Simulation summary

r²SCAN run on YAlN2 (space group P3121) finished: total (electronic + ionic) dielectric constant = 17.6
r²SCAN run on KTlRe2O8 (space group P-1) finished: total (electronic + ionic) dielectric constant = 7.3
r²SCAN run on Na4LiAgAl2F12 (space group R3, #146) finished: total (electronic + ionic) dielectric constant = 8.8
r2SCAN+U run on TiV2O7 (space group P1) finished: total (electronic + ionic) dielectric constant = 39.0
HSE run on Cs2Tl8Al10HfGe9O40 (space group P1) finished: total (electronic + ionic) dielectric constant = 11.8
r2SCAN+U, with HSE06's ε∞ run on GdTiMoO6 (space group P21/c, #14) finished: total (electronic + ionic) dielectric constant = 48.5
r2SCANh run on ordered In0.4Al0.6As (space group Cmc21, #36) finished: total (electronic + ionic) dielectric constant = 11.2
r2SCAN+rVV10 run on ordered MgTe0.5S0.5 (space group Pna21, #33) finished: total (electronic + ionic) dielectric constant = 7.2